Calculated properties

formula	space group	case	method	remark	result
CuBe	Pm-3m	in tension along [110], other stresses relaxed	r²SCAN	past the first instability in r2SCAN	lowest phonon frequency at 7.5% tensile strain (small-supercell wavevectors, translational modes excluded, negative if imaginary) -1.54 THz; lowest phonon frequency at 12.5% tensile strain (small-supercell wavevectors, translational modes excluded, negative if imaginary) -3.43 THz; lowest phonon frequency at 20% tensile strain (small-supercell wavevectors, translational modes excluded, negative if imaginary) -5.04 THz
amorphous In-Zn mixed oxide with a molar In-to-Zn ratio of 2:1	-	In atom (bonded to 6 O; 3.70 Å from the defect) at interstitial H (charge -1; as a hydroxyl; nearest metals Zn at 2.5 Å, Zn at 2.7 Å, In at 2.7 Å, In at 3.0 Å and In at 3.0 Å)	HSE06 on r2SCAN geometries	such values missed their lab check, which had only other elements; a learned potential made the glass; the structure isn't a minimum in HSE06; it may ionize in a larger cell; metals trap two of the electrons, and in HSE06 such forms are almost never as stable as charge +1; includes a lasting rearrangement of the glass; the sign means little, as η is near 1	¹¹⁵In nuclear quadrupole coupling constant (C_Q) -139 MHz
SiO2/4H-SiC stack with (0001) and (000-1) interfaces	-	Si atom (bonded to 4 C at 1.73 to 1.95 Å; 2.8 Å from the defect's centre; 3.7 Å into the 4H-SiC from the interface at the Si face (0001) of 4H-SiC) at a Si vacancy (charge +2; 5.8 Å into the 4H-SiC from the interface at the Si face (0001) of 4H-SiC) in a stack	r2SCAN ΔSCF on HSE06 geometries	atoms' shifts narrowly missed their lab check; one small model of the interface; atoms move off their sites; the frozen core made Si's shifts 12% too large in test molecules	Si 2p core-level shift relative to the mean binding energy inside defect-free 4H-SiC 0.35 eV
amorphous In-Zn oxide (In:Zn = 1:2)	-	O atom (bonded to 2 In and 2 Zn; 3.50 Å from the defect) at an O vacancy (charge 0; the missing O was bonded to 3 In and 2 Zn; nearest metals Zn at 1.6 Å, In at 1.9 Å, In at 2.4 Å, Zn at 2.4 Å and In at 2.7 Å)	LAK on r2SCAN geometries	such values missed their lab check; a learned potential made the glass; includes a lasting rearrangement of the glass	¹⁷O quadrupolar coupling constant C_Q -1.18 MHz
Pca21 ZrO2 with Se replacing 3.12% of the anions	-	zero external stress, Zr32O62Se2 periodic cell, one domain, index 1 for the long axis and 3 for the polar axis, pointing along P relative to fluorite	LDA	not checked against measurements	elastic stiffness constant C44 46 GPa; elastic stiffness constant C55 89 GPa; elastic stiffness constant C66 123 GPa
hexagonal La2O3	P-3m1	C on O's site, net spin 2 μB at charge 0 and 1 μB at charge -1	r²SCAN	such energies were too low in their lab check	classical (Franck-Condon) emission energy for radiative electron capture at charge 0 1.22 eV; vertical electron photoionization energy of the defect in charge state -1 2.61 eV
ZnO:H (P6₃mc) with [H] = 5.9×10²⁰ cm⁻³ (1.39% of O sites)	-	neutral dopants on a regular lattice, r2SCAN cell of the dopant-free crystal, SOC off	TASK on r2SCAN geometries	the same calculation in HSE06 missed its lab check	c-axis electron conductivity mass of the pristine host under equivalent rigid-band n-type doping 0.386 mₑ; optical effective mass normal to c of the undoped host at the same electron density in the rigid-band approximation 0.404 mₑ
amorphous AlF3 (a-AlF3)	-	top Al atom (originally bonded to 5 F) carrying 2 CO, cell area 1.39 nm²	r2SCAN+rVV10	a state may be metastable; one site of one small amorphous model	Bader charge on Al 2.63 e; total Bader charge of the ligands 0.06 e; displacement of the Al atom toward the vacuum -0.13 angstrom; d_min(Al–surface) 1.75 angstrom; residual coordination number of the Al atom to the surface 4
zinc-blende SiGe	F-43m	vacancy of Ge next to interstitial O, an ordered alloy, charge 0, C2v symmetry, local vibrational mode: the 5th highest of 5, in a phonon gap	r²SCAN	-	lesser of the fractional contributions to the mode kinetic energy from the 2 Si neighbours 1.69 Å away from the O of the defect 0.02; angle between ⟨100⟩ and the displacement of the defect O atom 1 deg
reaction AlH(N(CH3)2)2* → AlH(N(CH3)2)* + N(CH3)2* on Al-terminated NiAl(100)	-	-	RPBE//rev-vdW-DF2	this method puts whole depositions too far uphill	energy of reaction with all species adsorbed separately 0.00 eV
rocksalt-structured AlN with 16.7% of its cation sites taken by Li and 16.7% by P	-	no applied stress, one SQS realization with cell contents Al32Li8P8N48	r²SCAN	not checked against measurements	a 4.076 angstrom
bare (-111) surface of monoclinic HfO2	-	reaction CCTBA → CO* + C11H10Co2O5* (dissociative adsorption), surface supercell of 1.31 nm²	HSE06-D3(BJ)//r2SCAN+rVV10	not checked against measurements	reaction energy relative to the separated reactants, product at the best site found -1.29 eV
cubic BAs	F-43m	Sr on B's site, with the pure elements as reservoirs	r2SCAN with HSE06 band edges	not converged with the cell's size; not checked against measurements	ΔHf (EF = E_VBM + Eg/2) 5.89 eV; favoured charge state with the Fermi energy at the middle of the band gap 0.00 e
molybdenum disilicide	I4/mmm	off-stoichiometric, +0.2 at.% Si	r2SCAN + transition-state theory with r2SCAN vibrations	this method missed its lab check on diffusion in compounds; may not be converged with the cell's size; a lower path may exist	Ea of Si net-transport diffusivity (not tracer) at 300 °C, ∥ c 4.87 eV; log₁₀ of the c-axis Si diffusivity for net mass transport (not the tracer diffusivity) in cm²/s at 100 °C -64.7; log₁₀ of the c-axis Si diffusivity for net mass transport (not the tracer diffusivity) in cm²/s at 300 °C -41.7; log₁₀ of the c-axis Si diffusivity for net mass transport (not the tracer diffusivity) in cm²/s at 400 °C -35.3; c-axis diffusion prefactor D0 for net mass transport of Si (non-tracer) 10 cm²/s; ΔV* for Si diffusion ∥ c (net transport, not tracer) 1.50 atomic volumes
3R-molybdenum disulfide	R3m	substitutional scandium impurity at the molybdenum site (ScMo)	HSE06	less sure for a partly filled d or f shell; not checked against measurements	E(-/2-) - E_VBM 0.70 eV; E_CBM - E(-/2-) 0.60 eV
dissociation step *CH3NCH2 → *CH3N + *CH2 on the (110) facet of CoSi2 terminated by both Co and Si	-	-	harmonic transition-state theory on rev-vdW-DF2	this method missed its lab check on barriers	log₁₀ of the forward rate constant kf (s⁻¹) at 200 °C 4.8; log₁₀ of the forward rate constant kf (s⁻¹) at 300 °C 6.2; log₁₀ of the forward rate constant kf (s⁻¹) at 400 °C 7.3; log₁₀(k_−1/s⁻¹), reverse step, per site with θ = 1 for each reacting adsorbate, T = 300 °C -1.3; log10 of the fraction of gas-phase collisions with the surface that lead to reaction at 300 °C 0.0
N diffusion along the coincidence interface of Ru(0001) with β-Si3N4(0001)	-	matched at 25:3 surface cells, rotated by 30°, Si3N4 strained by 2.6% and 2.6%	RPBE	the same calculation in r2SCAN missed its lab check; an idealized interface	[2-1-10] diffusion activation energy, migration plus any defect formation 2.41 eV; [01-10] diffusion activation energy, migration plus any defect formation 2.41 eV; minimum activation energy over directions, referenced to bulk diffusion 1.53 eV; difference between grain-boundary and bulk activation energies plus segregation energy (lowest-barrier direction) -0.66 eV
gaseous Ir(OH)2F4	-	-	ωB97X-D3(BJ)	-	μ 3.01 D
amorphous In-Zn mixed oxide with a molar In-to-Zn ratio of 1:1	-	Zn atom (neighbours O at 1.89, 1.93, 1.99 and 2.07 Å; nearest metal Zn at 2.82 Å; 2.58 Å from the defect) at interstitial H (charge +1; as a hydroxyl; nearest metals Zn at 2.3 Å, Zn at 2.3 Å, Zn at 2.6 Å, Zn at 2.9 Å and In at 3.0 Å)	LAK ΔSCF on r2SCAN geometries	not checked against measurements; a learned potential made the glass; without the cell's charged background, about 0.2 eV higher per unit of positive charge	Zn 2p core-level shift (CLS) from the mean Zn binding energy in the pristine film 0.21 eV
amorphous In-Zn mixed oxide with a molar In-to-Zn ratio of 1:3	-	O atom (of those within 4 Å) whose 1s level changes most at an O vacancy holding one H (charge -1; with two electrons trapped on metals)	HSE06 on r2SCAN geometries	such values missed their lab check; a learned potential made the glass; most sites may ionize in a larger cell; some sites aren't minima in HSE06; some sites include a lasting rearrangement of the glass; most sites are probably less stable than at charge +1	mean absolute nuclear quadrupole coupling constant C_Q of oxygen-17 across the 3 sites bonded to 1 indium and 3 zinc neighbours 2.60 MHz; size of the quadrupole coupling C_Q of ¹⁷O, mean over the 3 sites where it's bonded to 3 Zn 4.10 MHz; size of the quadrupole coupling C_Q of ¹⁷O, mean over the 5 sites where it's bonded to 4 Zn 2.49 MHz
Ga_Zn-doped Zn2SnO4 (P4122) at 3.12% Zn-site occupancy, 7.7×10²⁰ cm⁻³	-	uncharged dopants in a regular array, each next to 6 oxygen atoms, r2SCAN lattice as before doping, point symmetry 2 at the dopant, SOC ignored	LAK on r2SCAN geometries	not checked against measurements; another form is close in energy, and other methods may prefer it	dopant scattering strength for electrons 1.11 eV from the band edge at scattering vector 0.63 Å⁻¹, as rms matrix element times cell volume 48 eV Å³
a-InGaZnO4 obtained at a quenching rate of 270 K ps⁻¹	-	O atom (neighbours Ga at 1.82 Å (which has 4 O), In at 2.12 Å (4 O), In at 2.18 Å (6 O), In at 2.47 Å (5 O); 3.09 Å from the defect) at an O vacancy holding one H (charge 0; as H on metal; the missing O was bonded to 2 In, 1 Ga and 1 Zn; nearest metals In at 2.1 Å, Zn at 2.2 Å, In at 2.3 Å, Ga at 3.2 Å and Ga at 3.4 Å)	HSE06 on r2SCAN geometries	not checked against measurements; a learned potential made the glass; it may ionize in a larger cell; this form is never the stable one in HSE06	¹⁷O Fermi contact term -88.0 MHz; principal ¹⁷O hyperfine coupling constant of smallest magnitude -79.0 MHz; intermediate-magnitude ¹⁷O A-tensor principal component -79.0 MHz; principal ¹⁷O HFCC (largest in magnitude) -107 MHz
bare (0001) face of beta-Si3N4	-	C atom (bonded to O and Mo, and to N of the surface; one of 2 alike) of intact adsorbed Mo(CO)6, at a coverage of 0.67/nm²	HSE06 ΔSCF on r2SCAN+rVV10 geometries	not checked against measurements; the surface is metastable, as it has a lower form; at best metastable, as a reacted form is lower; less sure, as electrons probably drifted into a level that the hole pulls down	core-level C 1s binding-energy shift relative to C bonded to O and Mo in gaseous hexacarbonylmolybdenum -0.95 eV
low-cristobalite SiO2(101) (single-silanol coverage: 4.9 nm⁻²)	-	band of the Hf-O stretch of OH bonded to Hf (mixed with the bend of OH bonded to Hf; the higher in wavenumber of 2 such; one mode per cell) at the reacting site before the step Hf-O-H* + HfCl4 → Hf-O-HfCl3* + HCl (earlier: HfCl4 binds at O-H and loses Cl as HCl, then H2O replaces the grafted group's Cl with OH, releasing HCl (three times)), simulation cell of 1.6 nm²	r2SCAN+rVV10	not checked against measurements; less sure, as it couples to atoms that were held	IR intensity per cell with the field normal to the surface 0.7 km/mol
the product complex of the gas-phase protolysis Rh(CH2CHCHCH2)Cp + PH3 → Rh(CH2CHCHCH2)(PH2) + CpH	-	singlet	ωB97X-D3(BJ)	-	H–C distance (bond formed in the reaction) 1.10 angstrom; bond order (Mayer) of the H–C bond formed on going from reactants to products 0.95
S on O's site near the interface of amorphous HfO2 on monolayer MoS2	-	6.0 Å into the amorphous HfO2 from interface 1, at a site bonded to 3 Hf	TASK	one site in one model; the same calculation in HSE06 missed its lab check	E(+2/0) − Ev, 1L-MoS2 0.72 eV
amorphous mixed oxide of indium, gallium and zinc in the atomic proportions 10:1:1	-	In atom (bonded to 6 O; 2.29 Å from the defect) at an O vacancy (charge +2; the missing O was bonded to 4 In; nearest metals In at 2.0 Å, In at 2.2 Å, In at 2.3 Å, In at 2.3 Å and Ga at 3.4 Å)	r²SCAN	not checked against measurements; a learned potential made the glass; without the cell's charged background, about 0.2 eV higher per unit of positive charge; with the core hole its sign may differ	ΔEB(In 1s, initial state) with respect to the pristine-film In average -0.43 eV; initial-state indium 1s core-electron binding energy minus that of the same atom without the defect -0.30 eV
dinickel silicide	Pnma	vanadium interstitial	PBEsol on r2SCAN geometries	not checked against measurements; it pushes an atom of Ni off its site	solution energy of V relative to bulk V 3.57 eV
cleavage of Si2H6* into SiH3SiH2* and H* on the (100) face of Co/Si-terminated CoSi predosed with 3.2 Me-amd per square nanometre	-	1.56 nm² cell, Me-amd: N,N'-dimethylacetamidinate	r2SCAN+rVV10//rev-vdW-DF2	the same calculation in rev-vdW-DF2 missed its lab check on clean surfaces' barriers; it may split as it lands; the layer has a lower arrangement that the search missed; the slab's lower magnetic state isn't used	barrier height from the adsorbed reactant to the transition state 0.12 eV
bare α-Al2O3(1-102)	-	etch step (*Cl)2(*O)2AlCl → the surface without it + AlCl3(g) (AlCl3 leaving; once the site has reacted with 3 HCl), 1.22 nm² cell	HSE06-D3(BJ)//r2SCAN+rVV10	the saddle covers only part of the step	calculated E_gap (thin slab, incl. surface states, TS) 5.81 eV
otherwise adsorbate-free AlN(11-20)	-	reaction NH3(g) + Cl* → NH2* + HCl(g) (exchange with a surface group; the molecule's H atom bonds to the surface group's Cl atom, and the rest of the molecule stays on the surface) at a surface Al atom, hydrogen attached to an adjacent nitrogen atom, in-plane cell area 1.07 nm²	RPBE//r2SCAN+rVV10	not checked against measurements	energy change on reactant adsorption (adsorbed minus separated) -1.24 eV; overall reaction energy ΔE (isolated reactants → isolated products) 0.96 eV
amorphous In-Zn mixed oxide with a molar In-to-Zn ratio of 5:1	-	In atom (bonded to 6 O; to 5 O without the defect; 2.74 Å from the defect) at interstitial H (charge -1; as a hydroxyl; nearest metals In at 2.7 Å, In at 2.7 Å, In at 2.9 Å, In at 3.3 Å and In at 3.3 Å)	r²SCAN	not checked against measurements; a learned potential made the glass; metals trap two of the electrons, and in HSE06 such forms are almost never as stable as charge +1; includes a lasting rearrangement of the glass; without the cell's charged background, about 0.2 eV higher per unit of positive charge; with the core hole its sign may differ	ΔEB(In 1s, initial state) with respect to the pristine-film In average -0.29 eV; initial-state indium 1s core-electron binding energy minus that of the same atom without the defect -0.18 eV